## Ag5Sn (space group P-62m, no. 189), (0001) in-plane biaxial strain of -1%
GGA-PBEsol results
DOS near EF (about ±0.2 eV): 0.301 states/eV per atom
energy relative to the unstrained structure: 2.125 meV per atom
average in-plane stress (σxx + σyy)/2 (tensile > 0): -2.065 GPa

## YAlWSe6 (space group P312)
r²SCAN results
DOS near EF (about ±0.2 eV): 0.175 states/eV per atom

## AlCo3Pt2 (space group P2/m, no. 10), at the lattice parameters of FeCo3Pt2
r²SCAN results
remark: doubtful: the cells may differ in a second way, such as a distortion that only some of them made, so their differences needn't come from the stated change
DOS near EF (about ±0.2 eV): 0.685 states/eV per atom
spin polarization near the Fermi level: -55.20 %

## CoCu2 (space group P-62m, no. 189)
AM05 results
DOS near EF (about ±0.2 eV): 1.351 states/eV per atom
spin polarization near the Fermi level: -72.81 %
maximum spin magnetic moment on a single atom: 1.538 μ_B

## TaMo2N3 (space group R32)
HSE06 results
DOS near EF (about ±0.2 eV): 0.426 states/eV per atom

## LaPdGa2Si (space group I4mm)
r2SCAN+rVV10+SOC results
DOS near EF (about ±0.2 eV): 0.303 states/eV per atom

## TiIr2In (space group I4/mmm), on the lattice of HfIr2In
BLYP results
DOS near EF (about ±0.2 eV): 0.342 states/eV per atom
average vF: 5.868 10⁵ m/s

## CuO (space group P42/mmc), -2.4% uniaxial strain along [100], other dimensions held
r²SCAN results
DOS near EF (about ±0.2 eV): 0.557 states/eV per atom
average vF: 2.941 10⁵ m/s
energy relative to the unstrained structure: 4.612 meV per atom
uniaxial stress (tension positive): -5.820 GPa